DFT results

1. Pt-Ni-Ag-Al compound Pt2NiAgAl6 in No. 156, (11-20) face, 4.2 Å thick layer: HSE06 work function 4.63 eV
2. rubidium chromium vanadium chloride (RbCrVCl6), (11-20) surface slab, approximately 9 Å thick, with I on the outermost Cl sites: SOGGA work function 4.93 eV
3. TaNiSi in P-62m, (10-10) surface, 10.6 Å film: HISS work function 3.71 eV
4. tin mercury selenide (Sn5HgSe6) in No. 12, (010) face, 6.3 Å thick layer: optPBE-vdW work function 4.50 eV
5. Ca6Pd2Ge in P-62m, (10-10) surface, 13.4 Å film: BEEF-vdW work function 2.95 eV
6. (11-20)-oriented AsAuC2Ta4 surface in No. 187, 8.1 Å thick layer: r²SCAN work function 4.18 eV
7. tantalum ruthenium nitride (Ta2RuN3) in No. 189, (10-10) face, 13.3 Å thick layer: WC work function 4.54 eV
8. (100)-oriented C2N2Nb3Ti surface in No. 139, 8.8 Å thick layer: HSE06 work function 3.25 eV
9. Ta-V-Fe compound Ta2VFe3 in No. 194, (10-10) face, 4.2 Å thick layer: PBEsol work function 4.40 eV
10. V-W compound V2W5 in No. 12, (001) face, 6.9 Å thick layer: PBEsol work function 4.00 eV
11. silver germanide (Ag8Ge), (100) surface slab, ~9 Å thick: PBEsol work function 4.39 eV
12. Ti-Pt-Au compound TiPtAu in No. 107, (110) face, 7.1 Å thick layer: r2SCAN+SOC work function 4.78 eV
13. Fe-Rh-Co compound FeRh2Co in No. 119, (100) face, 5.5 Å thick layer: r²SCAN work function 4.60 eV
14. Fe-Zn-Ga compound Fe4ZnGa in No. 12, (010) face, 4.0 Å thick layer: PBEsol work function 4.74 eV
15. Ru-Ir-Cu-Al compound RuIr2Cu2Al4 in No. 119, (100) face, 8.1 Å thick layer: PBEsol work function 4.34 eV
16. Au5Cu6Zn in Immm, (001) surface, 5.9 Å film: r²SCAN (remark: doubtful) work function 4.95 eV
17. CdI2O2Pb2, F replacing O in a sheet, on 1 of 10 sublattice sites: LDA work function 3.43 eV
18. Sn2Se3 in R-3m, sheet, 3 layers: HSE06+D3(BJ) work function 5.04 eV
19. Ag-In compound AgIn in No. 191, (10-10) face, 8.2 Å thick layer: r2SCAN+SOC (remark: doubtful) work function 4.11 eV
20. Y-Pd-Ag compound Y3PdAg2 in No. 123, (110) face, 5.0 Å thick layer: optB88-vdW work function 3.34 eV
21. Ti-Sn compound Ti2Sn in No. 139, (001) face, 18.0 Å thick layer: BEEF-vdW work function 3.66 eV
22. HfSeTe in No. 6, ultrathin sheet, thickness of 2 layers: LDA (remark: doubtful) work function 5.19 eV
23. AlB2-type BaGa2 in P6/mmm, (11-20) surface, 17.5 Å film: TM work function 3.05 eV
24. BaZnSn2 in Cmcm, (001) surface, 7.1 Å film: r²SCAN work function 3.87 eV
25. hafnium zinc carbide (Hf2ZnC), (10-10) surface slab, around 8 Å in thickness, indices relative to the ordered structure's axes: LDA work function 3.49 eV
26. Mg-Ni-In compound MgNi2In, (10-10) surface slab, ~11 Å thick, indexed on the ordered crystal's axes, outermost In replaced by Ga: HSE06 work function 4.32 eV
27. Rh3CuZn2, (010) film, about 13 Å thick ({110} on the underlying cubic axes), with Au for the outermost Cu: r²SCAN work function 5.15 eV
28. Mg-Pd-Al compound Mg3Pd4Al2 in No. 164, (10-10) face, 11.3 Å thick layer: r2SCAN+rVV10 work function 3.94 eV
29. gold oxide (AuO) in No. 15, (001) face, 7.7 Å thick layer: LDA work function 6.20 eV
30. Ba6Pt2Au in P-31m, (10-10) surface, 13.7 Å film: HSE06 work function 2.26 eV
31. Co-Pt-Ni compound Co2PtNi2, (10-11) surface slab, ~9 Å thick, indexed on the ordered crystal's axes, outermost Co replaced by Mn: PBEsol+SOC work function 4.64 eV
32. Sr-Mg-Zn compound Sr2MgZn in No. 160, (11-20) face, 9.5 Å thick layer: r²SCAN work function 2.91 eV